Calculated properties

Calculations on the reaction Si2H5* → SiH2* + SiH3* (decomposition of an adsorbed fragment; the group's SiH3 moves to a surface Ge atom that is three or more bonds from its site, and its Si atom bonds to a surface Ge atom that is two bonds from its site) at the two atoms of one dimer (Ge-Si2H5 and Ge-H) on (001)-(2×1) surface of Ge, clean away from the reaction site (A = 2.56 nm² per surface cell) with r2SCAN+rVV10 (remark: this method missed its lab check on barriers; a higher saddle may lie on the way; a lower path may exist; a state with two lone dangling bonds may have a lower, spin-polarized form; other bonds change too; the reference surface relaxed to a lower form) yield an activation barrier of 2.17 eV and a reverse barrier of 2.05 eV.
With rev-vdW-DF2//r2SCAN+rVV10, we obtain for the reaction O-H* + AlMe2Cl → O-AlMeCl* + CH4 (first ligand exchange) on hydroxylated monoclinic ZrO₂(-111) with 4.5 bridging OH/nm² (A = 1.33 nm² per surface cell) (remark: r2SCAN+rVV10 missed its lab check on barriers; a lower path may exist) an activation barrier (from the adsorbed state) of 0.75 eV.
With rev-vdW-DF2//r2SCAN+rVV10, we obtain for the reaction ZnEt* → Zn* + Et* (further dissociation; following ZnEt2 → ZnEt* + Et*; the grafted Zn is bonded to three Cu of the surface) on adsorbate-free Cu(111) (A = 0.88 nm² per surface cell) (remark: not checked against measurements; other bonds change too) an activation barrier of 0.97 eV and a reverse barrier of 0.29 eV.
With r2SCAN on r2SCAN+rVV10 geometries, we obtain for the reaction Al-N + H2S → Al-SH + H-N of one molecule with one Al-N bond in amorphous phase of AlN (at the bond giving the lowest saddle point located) (remark: barely checked against measurements; a learned potential made the glass; probably about 0.2 eV too low, to judge by coupled cluster on molecules; the search is unsure in glasses with a metal; the molecule may have easier ways to react; the attacked bond doesn't fully break) an activation barrier (from the molecule's lowest state beside the bond) of 0.59 eV.
Calculations on the reaction H(g) + NH2* → NH* + H2(g) (abstraction by a radical) at a surface C atom on diamond(001)-2x1, H-covered except at the site (co-adsorbed H on an adjacent C, slab supercell with 1.01 nm² surface area per side) with ωB97M-V//r2SCAN+rVV10 (remark: r2SCAN+rVV10 missed its lab check on barriers) yield an activation barrier (from the adsorbed state) of 0.40 eV, a transition-state energy (relative to the separated reactants) of 0.45 eV, a reverse barrier (from the adsorbed products) of 0.67 eV and an overall barrier (largest rise from any state to a later one, desorption included) of 0.45 eV.
Calculations on the etch step (*N)SiF3 + SF4(g) → *N(SF3) + SiF4(g) (SF4 breaking the last Si-N back bond; once the site has reacted with 2 HF; the site also has a dative bond) on (0001)-oriented β-Si₃N₄ covered by NH₂ and NH species at respective areal densities of 6.0 and 6.0 per nm² (simulation cell of 1.50 nm²) with HSE06-D3(BJ)//r2SCAN+rVV10 with a ωB97M-V cluster correction (remark: r2SCAN+rVV10 missed its lab check on barriers; a higher saddle may lie on the way; other bonds change too; the reference surface relaxed to a lower form; the saddle covers only a later part of the step) yield an activation barrier (from the adsorbed state) of 1.86 eV and a transition-state energy (relative to the separated reactants) of 1.40 eV.
Calculations on the reaction WF5* → WF4* + F* (further dissociation; following WF6 → WF5* + F*; the grafted W is bonded to two O of the surface) on bare monoclinic HfO2(-111) (1.31 nm² cell) with r2SCAN+rVV10 (remark: not checked against measurements; the saddle may be that of another motion) yield an activation barrier of 0.36 eV, a reverse barrier of 1.06 eV and an overall barrier (largest rise from any state to a later one) of 0.36 eV.
Calculations on the etch step (*Ge)(*Si)GeCl2 + Cl(g) → (*Si)GeCl3 + *Ge• (Cl• breaking the Ge-Ge back bond; once the site has reacted with 1 Cl2) on Si0.5Ge0.5(100)-(2×1), with one Cl on each dimer atom (at a site where one Ge atom starts bonded to Cl at 2.18, Cl at 2.27, Si at 2.44, Ge at 2.53 Å, 1.22 nm² cell) with HSE06-D3(BJ)//r2SCAN+rVV10 with a CCSD(T) cluster correction (remark: this method missed its lab check on barriers; includes the strain of a crowded layer; one random arrangement of the alloy; semilocal DFT tends to lower or remove radicals' barriers; the saddle may be that of another motion) yield an activation barrier (from the adsorbed state) of 0.06 eV and a reverse barrier of 1.82 eV.
With r2SCAN+rVV10, we obtain for the reaction NH3(g) + CH3* → NH2* + CH4(g) (exchange with a surface group; the molecule's H atom bonds to the surface group's C atom, and the rest of the molecule stays on the surface) at a surface Sc atom next to N on otherwise bare GaN(10-10) (co-adsorbed H on an adjacent N, slab supercell with 1.32 nm² surface area per side) (remark: not checked against measurements) an activation barrier (from the adsorbed state) of 0.43 eV, a transition-state energy (relative to the separated reactants) of -1.32 eV and a reverse barrier (from the adsorbed products) of 1.06 eV.
Calculations on the reaction Ge-O-H* + TiCl4 → Ge-O-TiCl3* + HCl (next cycle's ligand exchange; following O-H* + GeCl4 → O-GeCl3* + HCl and then O-GeCl3* + H2O → O-GeCl2(OH)* + HCl and then O-GeCl2(OH)* + H2O → O-GeCl(OH)2* + HCl and then O-GeCl(OH)2* + H2O → O-Ge(OH)3* + HCl; the grafted Ge is bonded to one O of the surface) on α-cristobalite SiO₂(101) surface with 4.9 single silanol groups/nm² (in-plane supercell area of 1.63 nm²) with r2SCAN+rVV10 (remark: this method missed its lab check on barriers) yield an activation barrier (from the adsorbed state) of 0.78 eV, a transition-state energy (relative to the separated reactants) of -0.04 eV, a reverse barrier (from the adsorbed products) of 0.73 eV and an overall barrier (largest rise from any state to a later one, desorption included) of 0.78 eV.
With RPBE//r2SCAN+rVV10, we obtain for the reaction Si-H* + BMe3 → Si-BMe2* + CH4 (ligand exchange on a hydrogen-ended surface) on Si(100)-(2×1), with one H on each dimer atom (1.18 nm² cell) (remark: not checked against measurements) an activation barrier (from the adsorbed state) of 1.27 eV, a transition-state energy (relative to the separated reactants) of 1.48 eV, a reverse barrier (from the adsorbed products) of 1.26 eV and an overall barrier (largest rise from any state to a later one, desorption included) of 1.48 eV.
Calculations on the ligand transfer F* + Si(CH3)4 → CH3* + SiF(CH3)3, which hands CH3 to a top Sn atom (originally bonded to 5 O and 1 F) on fluorinated rutile SnO₂(110) (9.3 F/nm²) (surface area of 1.29 nm² per cell) with RPBE//r2SCAN+rVV10 (remark: r2SCAN+rVV10 missed its lab check on barriers; a higher saddle may lie on the way; a lower path may exist; sensitive to the slab's thickness) yield an activation barrier (from the adsorbed state) of 1.78 eV, a transition-state energy (relative to the separated reactants) of 1.93 eV and a reverse barrier (from the adsorbed products) of 1.42 eV.
Calculations on the reaction WF6 → WF5* + F* (dissociative adsorption) on adsorbate-free Rh(111) (A = 0.99 nm² per surface cell) with r2SCAN+rVV10 (remark: this method missed its lab check on barriers; r2SCAN+rVV10's magnetism here may be an artefact; the saddle covers only part of the step; the saddle may be that of another motion) yield an activation barrier (from the adsorbed state) of 0.31 eV, a transition-state energy (relative to the separated reactants) of -0.39 eV, a reverse barrier of 0.02 eV and an overall barrier (largest rise from any state to a later one) of 0.31 eV.
Calculations on the reaction Zn(CH3)2(g) → ZnCH3* + CH3* (dissociative adsorption; ZnCH3 goes to the As atom and CH3 to the Ga atom) at two bonded surface atoms (bare Ga and bare As) on clean (2×2)-reconstructed GaAs(111)A surface (A = 1.66 nm² per surface cell) with HSE06-D3(BJ)//r2SCAN+rVV10 (remark: r2SCAN+rVV10 missed its lab check on barriers; a lower path may exist) yield an activation barrier (from the adsorbed state) of 0.15 eV, a transition-state energy (relative to the separated reactants) of -0.44 eV, a reverse barrier of 1.43 eV and an overall barrier (largest rise from any state to a later one) of 0.15 eV.
With rev-vdW-DF2 on r2SCAN+rVV10 geometries, we obtain for the reaction In-O + NH3 → In-NH2 + H-O of one molecule with one In-O bond in amorphous phase of In₂O₃ (attack at the In of one InO6 unit, on a typical 2.16 Å bond whose leaving O is shared by 4 In at 100°, 110° and 127° to it) (remark: barely checked against measurements; a learned potential made the glass; other bonds change too; probably about 0.2 eV too low, to judge by coupled cluster on molecules; the search is unsure in glasses with a metal; includes the molecule's move from another atom, where it may react more easily) an activation barrier (from the molecule's lowest state beside the bond) of 0.50 eV.
With r2SCAN+rVV10, we obtain for the reaction PH2C(CH3)3(g) → PHC(CH3)3* + H* (dissociative adsorption; PHC(CH3)3 goes to the Ga atom and H to the Sb atom) at two bonded surface atoms (bare Ga and bare Sb) on clean GaSb(110) (1.58 nm² cell) (remark: this method missed its lab check on barriers) an activation barrier (from the adsorbed state) of 1.57 eV, a transition-state energy (relative to the separated reactants) of 0.38 eV and a reverse barrier of 0.66 eV.
With r2SCAN+rVV10, we obtain for the reaction H2(g) + Cl* → H* + HCl(g) (exchange with a surface group; the molecule's H atom bonds to the surface group's Cl atom, and the rest of the molecule stays on the surface) at a surface In atom on otherwise adsorbate-free InP(001) in the 2×4 mixed-dimer structure (co-adsorbed H on an adjacent P, slab supercell with 2.77 nm² surface area per side) (remark: not checked against measurements) an activation barrier (from the adsorbed state) of 1.41 eV, a transition-state energy (relative to the separated reactants) of 1.34 eV, a reverse barrier (from the adsorbed products) of 0.34 eV and an overall barrier (largest rise from any state to a later one, desorption included) of 1.41 eV.
With HSE06-D3(BJ)//r2SCAN+rVV10, we obtain for the reaction O-Y(C5H5)2* + H2O → O-Y(C5H5)(OH)* + CpH (co-reactant's ligand exchange; following O-H* + YCp3 → O-Y(C5H5)2* + CpH; the grafted Y is bonded to one O and one OH of the surface) on hydroxylated Y₂O₃ (bixbyite) (111), 3.1 bridging OH/nm^2 (A = 1.94 nm² per surface cell) (remark: r2SCAN+rVV10 missed its lab check on barriers; the barrier may be largely the molecule's release from another site) an activation barrier (from the adsorbed state) of 1.22 eV, a transition-state energy (relative to the separated reactants) of 0.16 eV, a reverse barrier (from the adsorbed products) of 0.50 eV and an overall barrier (largest rise from any state to a later one, desorption included) of 1.28 eV.
Calculations on the reaction O-AlMe2* + H2O → O-AlMe(OH)* + CH4 (co-reactant's ligand exchange; following O-H* + AlMe3 → O-AlMe2* + CH4; the grafted Al is bonded to one O and one OH of the surface) on hydroxylated (0001) surface of hexagonal La₂O₃ with 10.0 OH groups per nm² (A = 1.20 nm² per surface cell) with HSE06-D3(BJ)//r2SCAN+rVV10 (remark: r2SCAN+rVV10 missed its lab check on barriers; a higher saddle may lie on the way; the barrier may be largely the molecule's release from another site) yield an activation barrier (from the adsorbed state) of 1.24 eV, a transition-state energy (relative to the separated reactants) of 0.22 eV and a reverse barrier (from the adsorbed products) of 1.95 eV.
With rev-vdW-DF2//r2SCAN+rVV10, we obtain for the reaction C5H5* → C5H4* + H* (ligand's decomposition on a metal; following CpH → C5H5* + H) on adsorbate-free Pt(111) (A = 1.07 nm² per surface cell) (remark: its electronic state is in doubt) an activation barrier of 1.41 eV and a reverse barrier of 0.43 eV.
Calculations on the etch step (*C)3Si• + HCl(g) → (*C)3SiCl + H(g) (the dangling bond taking Cl from HCl) on (0001) face of 4H-SiC with one hydrogen atom bonded to every surface silicon atom (simulation cell of 0.98 nm²) with r2SCAN+rVV10 (remark: this method missed its lab check on barriers; on the hexagonally stacked one of this polytype's two terraces; semilocal DFT tends to lower or remove radicals' barriers) yield an activation barrier (from the adsorbed state) of 0.33 eV, a transition-state energy (relative to the separated reactants) of 0.20 eV, a reverse barrier (from the adsorbed products) of 0.50 eV and an overall barrier (largest rise from any state to a later one, desorption included) of 0.33 eV.
Calculations on the reaction Si-N + H2 → Si-H + H-N of one molecule with one Si-N bond in amorphous phase of Hf₂Si₂O₅N₂ (at one 1.68 Å bond picked for a low transition state, with the attacked Si bonded to 2 O and 2 N, and the leaving N to 2 Si and 1 Hf at angles of 121° and 128° to the bond) with rev-vdW-DF2 on r2SCAN+rVV10 geometries (remark: barely checked against measurements; a learned potential made the glass; other bonds change too; probably about 0.2 eV too low, to judge by coupled cluster on molecules; the search is unsure in glasses with a metal; includes the molecule's move from another atom, where it may react more easily; the attacked bond doesn't fully break) yield an activation barrier (from the molecule's lowest state beside the bond) of 1.18 eV.
Calculations on the reaction TiCl4 → TiCl3* + Cl* (dissociative adsorption) on bare MgO(100) facet (A = 1.41 nm² per surface cell) with rev-vdW-DF2//r2SCAN+rVV10 (remark: r2SCAN+rVV10 missed its lab check on barriers; the saddle covers only part of the step) yield an activation barrier (from the adsorbed state) of 0.82 eV and a transition-state energy (relative to the separated reactants) of -1.07 eV.
With HSE06-D3(BJ)//r2SCAN+rVV10, we obtain for the reaction Si3H8(g) → Si2H5* + SiH3* (dissociative adsorption; Si2H5 goes to the Ge atom and SiH3 to the Sn atom) at the two atoms of one dimer (bare Ge and bare Sn) on otherwise H-covered Ge(001)-2×1 (2.56 nm² cell) (remark: r2SCAN+rVV10 missed its lab check on barriers; one fragment hasn't reached its own site) an activation barrier (from the adsorbed state) of 0.30 eV, a transition-state energy (relative to the separated reactants) of -0.50 eV and an overall barrier (largest rise from any state to a later one) of 0.30 eV.
Calculations on the reaction O-H* + SiCl4 → O-SiCl3* + HCl (first ligand exchange) on a-InGaZnO₄ at a surface coverage of 6.9 OH/nm² (in-plane supercell area of 1.16 nm²) with RPBE//r2SCAN+rVV10 (remark: r2SCAN+rVV10 missed its lab check on barriers; a higher saddle may lie on the way; one patch of a glass that a learned potential made) yield an activation barrier (largest rise from a minimum to a saddle) of -0.55 eV and a reverse barrier (largest rise from a minimum to a saddle) of 0.59 eV.
With RPBE//r2SCAN+rVV10, we obtain for the reaction Ti(OiPr)4 → Ti(OiPr)3* + OiPr* (dissociative adsorption) on clean anatase TiO₂(101) surface (A = 1.16 nm² per surface cell) (remark: r2SCAN+rVV10 missed its lab check on barriers; a higher saddle may lie on the way; crowded by its periodic images; the saddle covers only a later part of the step) an activation barrier (from the adsorbed state) of 0.12 eV, a transition-state energy (relative to the separated reactants) of 1.05 eV and an overall barrier (largest rise from any state to a later one) of 1.05 eV.
With r2SCAN+rVV10, we obtain for the reaction Si-O + NH3 → Si-NH2 + H-O of one molecule with one Si-O bond in borosilicate glass (Si₃₀B₈O₇₂ model, Si:B = 15:4) (for one representative 1.61 Å Si–O bond, attacked Si coordinated by 4 O, leaving O by 2 Si, Si–O–Si angle 153°) (remark: barely checked against measurements; the glass is a bond-switching model; other bonds change too; probably about 0.2 eV too low, to judge by coupled cluster on molecules; includes the molecule's move from another atom, where it may react more easily) an activation barrier (from the molecule's lowest state beside the bond) of 2.29 eV.
Calculations on the reaction SiH4(g) → SiH3* + H* (dissociative adsorption; SiH3 goes to the As atom and H to the In atom) at two bonded surface atoms (bare In and bare As) on bare InAs(110) (A = 1.57 nm² per surface cell) with RPBE//r2SCAN+rVV10 (remark: r2SCAN+rVV10 missed its lab check on barriers) yield an activation barrier (from the adsorbed state) of 1.36 eV, a transition-state energy (relative to the separated reactants) of 1.51 eV, a reverse barrier of 0.24 eV and an overall barrier (largest rise from any state to a later one) of 1.51 eV.
Calculations on the ligand transfer F* + BCl3 → Cl* + BFCl2, which hands Cl to a top Cd atom (originally bonded to 7 F) on CdF2(111) (1.50 nm² cell) with r2SCAN+rVV10 (remark: this method missed its lab check on barriers; a barrierless path may exist; the saddle may be that of another motion) yield an activation barrier (from the adsorbed state) of 0.17 eV, a transition-state energy (relative to the separated reactants) of -1.45 eV and a reverse barrier (from the adsorbed products) of 0.25 eV.
Calculations on the reaction Al(CH3)2* → AlCH3* + CH3* (decomposition of an adsorbed fragment; the group's CH3 moves to a surface In atom that is three or more bonds from its site, and its Al atom bonds to a surface N atom that is two bonds from its site) at two bonded surface atoms (In-H and N-Al(CH3)2) on otherwise bare InN(10-10) (A = 1.61 nm² per surface cell) with rev-vdW-DF2//r2SCAN+rVV10 (remark: r2SCAN+rVV10 missed its lab check on barriers) yield an activation barrier (from an intermediate) of 0.14 eV and a reverse barrier of 0.48 eV.
Calculations on the ligand transfer F* + Hhfac → hfac* + HF, which hands hfac to the added Zn atom (originally bonded to 5 F) on ZnF₂(110) carrying one additional ZnF₂ formula unit (surface area of 1.65 nm² per cell) with rev-vdW-DF2//r2SCAN+rVV10 (remark: r2SCAN+rVV10 missed its lab check on barriers) yield an activation barrier (from the adsorbed state) of 0.54 eV, a transition-state energy (relative to the separated reactants) of -0.65 eV and a reverse barrier (from the adsorbed products) of 0.43 eV.
Calculations on the reaction Ga-O + NH3 → Ga-NH2 + H-O of one molecule with one Ga-O bond in amorphous Ga2O3 (at one 2.01 Å bond picked as typical, with the attacked Ga bonded to 6 O, and the leaving O to 3 Ga at angles of 112° and 136° to the bond) with r2SCAN on r2SCAN+rVV10 geometries (remark: barely checked against measurements; a learned potential made the glass; other bonds change too; probably about 0.2 eV too low, to judge by coupled cluster on molecules; the search is unsure in glasses with a metal; a higher saddle may lie on the way) yield an activation barrier (from the molecule's lowest state beside the bond) of 0.97 eV.